t-HfO$_{2}$, strained +4.5% in shear between [100] and [001]
functional: PBE
remark: doubtful
lowest optical phonon at the zone centre (negative if imaginary): 55.39 cm⁻¹

Ge1 Se1, nanosheet, both in-plane lattice constants changed by +1.5%
functional: LDA
lowest optical phonon at the zone centre (negative if imaginary): 22.93 cm⁻¹

HfCrN2 in P4/mmm
functional: SevenNet-l3i5 (machine-learned potential)
lowest optical phonon at the zone centre (negative if imaginary): -131.5 cm⁻¹

Ag1 Co3 in Pmmm
functional: PET-OMat-S (machine-learned potential)
lowest optical phonon at the zone centre (negative if imaginary): 109.6 cm⁻¹

Hg1 K2 Te4 Ti1 in I-42m, -3% equibiaxial strain in (001)
functional: MACE-MPA-0+D3(BJ) (machine-learned potential)
lowest optical phonon at the zone centre (negative if imaginary): 21.91 cm⁻¹

CeB6 in Pm-3m, +1% uniaxial strain along [111]
functional: SevenNet-l3i5 (machine-learned potential)
lowest optical phonon at the zone centre (negative if imaginary): 137.6 cm⁻¹

Al1 Ga1 In2 O6 in R3
functional: MACE-MPA-0+D3(BJ) (machine-learned potential)
lowest optical phonon at the zone centre (negative if imaginary): 136.8 cm⁻¹

Ge1 O6 Zr2 in I4/mmm
functional: SevenNet-0 (machine-learned potential)
lowest optical phonon at the zone centre (negative if imaginary): -196.0 cm⁻¹

Al1 Mg1 in R-3m, -3% uniaxial deformation along [1-100]
functional: MEAM (force field)
lowest optical phonon at the zone centre (negative if imaginary): 156.2 cm⁻¹

Ge1 N8 Si2 Sn3 in Pm
functional: MACE-MPA-0 (machine-learned potential)
lowest optical phonon at the zone centre (negative if imaginary): 76.19 cm⁻¹

tetragonal CsReO$_{4}$ in I4$_{1}$/amd
functional: PBE
lowest optical phonon at the zone centre (negative if imaginary): -33.79 cm⁻¹
mean electronic relative permittivity: 2.480
long-wavelength refractive index (mean over directions): 1.575
birefringence (extraordinary less ordinary index): 0.000

Ge1 Pt1 Si1 in I-4m2
functional: MACE-MPA-0 (machine-learned potential)
lowest optical phonon at the zone centre (negative if imaginary): 86.16 cm⁻¹

Cd1 Li4 Pb1 Rh2 in R3m
functional: MACE-MPA-0 (machine-learned potential)
lowest optical phonon at the zone centre (negative if imaginary): 47.98 cm⁻¹

Au2 Bi1 Cu1 In1 in P3m1
functional: PET-OMAD-S (machine-learned potential)
lowest optical phonon at the zone centre (negative if imaginary): 47.76 cm⁻¹

Nb1 S1 Se1, nanosheet
functional: PBE
lowest optical phonon at the zone centre (negative if imaginary): 148.8 cm⁻¹

Na2Mg2CTe in Pmm2
functional: PET-OMat-S (machine-learned potential)
lowest optical phonon at the zone centre (negative if imaginary): -70.67 cm⁻¹

Al2 Mo5 Ru1 in P-4m2
functional: SevenNet-0 (machine-learned potential)
lowest optical phonon at the zone centre (negative if imaginary): 114.4 cm⁻¹

O8 Si1 Sn2 Ti1 in I-4m2
functional: PBEsol
lowest optical phonon at the zone centre (negative if imaginary): 73.76 cm⁻¹

Pt1 Se4 Zr1 in P2/m, strained +1.12% in shear between [001] and [010]
functional: PBE+D3(BJ)
lowest optical phonon at the zone centre (negative if imaginary): -114.6 cm⁻¹

L12 NbRu3 in Pm-3m
functional: PBE
lowest optical phonon at the zone centre (negative if imaginary): 134.2 cm⁻¹

W2Mo2S5Se3 in P3m1, +1.2% biaxial strain in the (0001) plane
functional: rVV10
lowest optical phonon at the zone centre (negative if imaginary): 16.40 cm⁻¹

wurtzite InP, (0001) plane strained biaxially by +2%, remaining dimensions unchanged
functional: PBEsol
lowest optical phonon at the zone centre (negative if imaginary): 52.64 cm⁻¹

Ga1 In1 P1 Sb1 in P3m1, +2.4% equibiaxial strain in (0001)
functional: PBEsol
lowest optical phonon at the zone centre (negative if imaginary): 42.44 cm⁻¹

2H-CuGaO$_{2}$ in P6$_{3}$/mmc, (0001) plane strained biaxially by +3%, remaining dimensions unchanged
functional: PBEsol
lowest optical phonon at the zone centre (negative if imaginary): 55.26 cm⁻¹

TiSi in Cmmm
functional: PET-OMat-S (machine-learned potential)
lowest optical phonon at the zone centre (negative if imaginary): 145.6 cm⁻¹

Ba2 O6 Ru1 Ti1 in Pmm2
functional: SevenNet-0 (machine-learned potential)
lowest optical phonon at the zone centre (negative if imaginary): -95.72 cm⁻¹

Mo1 N1 Ti1 in P3m1
functional: PET-OMat-S (machine-learned potential)
lowest optical phonon at the zone centre (negative if imaginary): 169.7 cm⁻¹

CdZnTe2 in P3m1, -0.8% biaxial strain in the (0001) plane
functional: PET-OMat-S (machine-learned potential)
lowest optical phonon at the zone centre (negative if imaginary): 34.17 cm⁻¹

wurtzite GaN in P6$_{3}$mc, +3% equibiaxial strain in (11-20)
functional: LDA
lowest optical phonon at the zone centre (negative if imaginary): 137.5 cm⁻¹

GeSi7 in P-43m, +2% uniaxial strain along [111]
functional: MACE-MPA-0 (machine-learned potential)
lowest optical phonon at the zone centre (negative if imaginary): 130.8 cm⁻¹

Mg1 Se6 Sn5 in Cmm2
functional: PET-MAD-S 1.6 (machine-learned potential)
lowest optical phonon at the zone centre (negative if imaginary): -47.57 cm⁻¹

Ge1 Si1 in Pmma, strained +3.6% in shear between [010] and [100]
functional: GFN1-xTB (tight binding)
lowest optical phonon at the zone centre (negative if imaginary): 81.02 cm⁻¹